Simulation summary

GaS, two-dimensional crystal, +0.8% uniaxial strain along the shortest lattice vector; HSE06@PBE; theoretical band gap: 3.45 eV
ZrNb2N3 (I4/mmm); MACE-MPA-0 (machine-learned potential); atomic volume: 11.5 Å³/atom